Simulation summary

Within rev-vdW-DF2, CH3NCNCH2 adsorbed on Si-terminated CoSi2(111) is found to have a shortest bond from adsorbate C to surface Si of 1.94 Å, a shortest bond from adsorbate C to surface Co of 2.06 Å, a shortest bond from adsorbate N to surface Si of 1.75 Å and a longest C-N bond length within the adsorbate of 1.46 Å. Within rev-vdW-DF2, CH3CCH adsorbed on Si-terminated tetragonal MoSi2(112) is found to have a shortest bond from adsorbate C to surface Si of 1.85 Å, a shortest bond from adsorbate C to surface Mo of 2.41 Å, a C-H bond length within the adsorbate of 1.10 Å and a longest C-C bond length within the adsorbate of 1.51 Å. C2H2/NiSi(010), clean surface, Pnma setting (b shortest) (coverage 0.89 × 10¹⁴ cm⁻², molecular state) was studied in RPBE (remark: the thin slab distorts; the surface is metastable, as it has a lower form), where its shortest bond from adsorbate C to surface Si equals 1.90 Å.